ZnIn5As5Sb (Fmm2), middle pair / r2SCAN meta-GGA / theoretical E_gap (HOMO-LUMO): 0.000 eV
InAl3N4 (P2_1), carbon replacing nitrogen (C(N)) (site 1 of 4), 1/16 substitution / HISS / theoretical E_gap (HOMO-LUMO): 2.383 eV / net spin magnetic moment per cell: 1 Bohr magnetons / highest spin magnetic moment among all atomic sites: 0.483 Bohr magnetons
Ga7As5Sb2 (Cm) / vdW-DF / theoretical E_gap (HOMO-LUMO): 0.000 eV
Sn6SSeTe4 (P-3m1), lithium replacing tin (Li(Sn)) (next to 6 Te), 1/18 substitution / optB88-vdW / theoretical E_gap (HOMO-LUMO): 0.000 eV